Simulation summary

formula, space group, theory, remark, result
Bi3ScS6, R-3, HSE06, -, theoretical smallest valence-to-conduction band separation at the same k-point 2.36 eV; theoretical band-gap energy (incl. SOC) 1.78 eV
Li2ZnGeO4, Pc, r2SCAN+rVV10, -, theoretical smallest valence-to-conduction band separation at the same k-point 3.82 eV
Ca2Ti3O8, C2/m, HSE06, -, theoretical smallest valence-to-conduction band separation at the same k-point 4.69 eV; mass per unit volume 3.67 g/cm³; energy above the lowest-energy combination of other phases -5 meV/atom
AgCuAl2Se4, I-4, HSE06, -, theoretical smallest valence-to-conduction band separation at the same k-point 2.23 eV
Nb4Ni5Sn5, I-4, r²SCAN, -, theoretical smallest valence-to-conduction band separation at the same k-point 0.90 eV
HgSiN2, Pna21, HSE06, -, theoretical smallest valence-to-conduction band separation at the same k-point 2.13 eV
AlSiS, R-3m, HSE06, -, theoretical smallest valence-to-conduction band separation at the same k-point 2.16 eV
Ba2SmSbO6, Fm-3m, HSE06, 4f levels left out, theoretical smallest valence-to-conduction band separation at the same k-point 5.80 eV